Calculated properties

Task: estimate the Boltzmann transport at a constant relaxation time (r2SCAN's bands fitted to HSE06's, with spin-orbit coupling) result for the lithium copper oxide LiCuO [I4/mmm] (temperature: 600, bands: hse06, doping: 21).
Answer: S (p-type, 10²¹ cm⁻³, 600 K, constant τ) 113 μV/K, conductivity effective mass m*$_{c}$ at 600 K for a hole concentration of 10²¹ cm⁻³ 3.03 m_e, N$_{v}$*K* (p = 10²¹ cm⁻³, T = 600 K) 0.6, maximum p-type power factor at 600 K (τ = 10 fs) 13.2 μW/(cm K²), best-axis power factor S²σ at optimal hole doping at 600 K for a relaxation time of 10 fs 19.6 μW/(cm K²) and p-type power factor anisotropy at 600 K (best-axis peak over worst-axis value at the same doping) 2.3

Task: estimate the HSE06 result for Ga$_{3}$Al$_{6}$Sb$_{5}$As$_{4}$ [Imm2].
Answer: theoretical bandgap energy 0.94 eV

Q: What does HSE06 give for CdIn2SiAs4 [I-42m]?
A: The theoretical direct band gap is 0.98 eV.

Q: What does r2SCAN+rVV10 give for Ga$_{5}$As$_{5}$H$_{5}$IBr$_{4}$ [Cm]?
A: The theoretical Kane energy at the minimum direct band gap is 7.31 eV.

Task: estimate the r2SCAN result for the magnesium titanium nitride MgTi$_{4}$N$_{4}$ [I4/m].
Answer: volume 10.7 Å^3/atom

Q: What does Boltzmann equation in PET-MAD, on a structure that the potential relaxed and DFT didn't give for Li3Nb3MoRu4Ge4 [R3m] (temperature: 300)?
A: The fractional contribution of the wave-like channel to κ$_{ph}$ at room temperature from the BTE using a machine-learning potential (MLP) is 1.54 %, the τ$_{4ph}$⁻¹/τ$_{tot}$⁻¹ for heat-carrying phonons at room temperature (machine-learned potential, Boltzmann equation) is 4.7 %, the MLIP-BTE mean free path Λ$_{50}$ at 50% thermal conductivity accumulation at room temperature is 44.0 nm, the κ$_{ph}$(300 K) along a from Boltzmann transport with a machine-learned force field is 17.26 W/mK, the lattice thermal conductivity κ$_{b}$ at room temperature from BTE calculations with an ML potential is 17.26 W/mK and the phonon thermal conductivity along the c axis at room temperature from the BTE with an ML potential is 12.67 W/mK.

Q: What does r2SCAN give for ScZrPd$_{6}$ intermetallic [I4mm]?
A: The phonon-limited resistivity at room temperature along the most conductive direction (r2SCAN, with any spin-orbit correction) is 12.66 micro-ohm cm.

Q: What does r2SCAN give for a (0001) slab of potassium iridium oxide KIrO$_{2}$ [R$\bar{3}$m] (remark: may be polar)?
A: The surface energy is 1.80 J/m^2.

Q: What does r2SCAN give for the (10-1) surface of TaPdPt2 [P21/m]?
A: The surface energy is 2.14 J/m^2.

Task: estimate the r2SCAN result for the lithium manganese selenide LiMnSe$_{2}$ [P$\bar{3}$m1].
Answer: formation energy -1.01 eV per atom

Task: estimate the r2SCAN result for LaY$_{2}$Ga intermetallic [P4/mmm].
Answer: highest zone-centre vibrational wavenumber excluding the longitudinal-optical (LO) shift 156 cm^-1, frequency of the lowest-lying optical mode 91 cm^-1 and ν(La) for oscillation in unison with its own images 80 cm^-1

Q: What does r2SCAN give for the barium hafnium oxide Ba$_{2}$Hf$_{7}$O$_{16}$ [R$\bar{3}$]?
A: The elastic shear modulus is 90 GPa and the tensile modulus is 235 GPa.